Simulation summary

Formula; Symmetry; System; Functional; Result
rhombohedral CsNaF2; R-3m, No. 166; -; PET-MAD-S 1.6+D3(BJ) (machine-learned potential); formation energy per atom -2.85 eV atom⁻¹
tetragonal RhTaO4; I41md, No. 109; (110) face, 4.7 Å thick film; SevenNet-l3i5+D3(BJ) (machine-learned potential); surface energy γ 1.33 J/m²